r2SCAN gives CsCl-type CaHg an energy below which phonons contribute half of the electrical resistivity at 77 K of 5.9 meV.